Simulation summary

initially bare ZrN(100), after replacing 4.8 N per nm² by 3 F each, reaction N(surface) + 3/2 F2(g) → 3 F(surface) + 1/2 N2(g), surface area of 0.84 nm² per cell | rev-vdW-DF2//r²SCAN+rVV10 (remark: not checked against measurements; a rebuilt layer, which a real surface needn't reach) | mean reaction energy (from zero up to this coverage): -11.05 eV
HCl/hexagonal La2O3(0001) at 5.8 HCl nm⁻², from the clean surface, reaction HCl(g) → HCl(surface, split or whole), surface area of 1.20 nm² per cell | rev-vdW-DF2//r²SCAN+rVV10 (remark: not checked against measurements; a rebuilt layer, which a real surface needn't reach) | mean reaction energy (from zero up to this coverage): -1.99 eV | mean reaction energy (from 3.3 per nm² up to this coverage): -1.91 eV